- polar Pca2_1 Hf0.5Zr0.5O2(111) slab between the (0001) faces of two ruthenium electrodes shorted together, 6 cation planes thick, ordered alloy, hcp Ru strained to fit the film, abrupt single-domain model, polarization counted from cubic fluorite, with Zr in place of all the outermost cations at its top interface, polarized away from the top interface, planes counted from the interface that the polarization points away from: r2SCAN+rVV10 (remark: not checked against measurements) N(EF) in cation plane 1 0.087 per eV per cation, N(EF) in cation plane 2 0.0053 per eV per cation, N(EF) in cation plane 3 0.00026 per eV per cation, N(EF) in cation plane 4 0.00035 per eV per cation, N(EF) in cation plane 5 0.0063 per eV per cation, N(EF) in cation plane 6 0.12 per eV per cation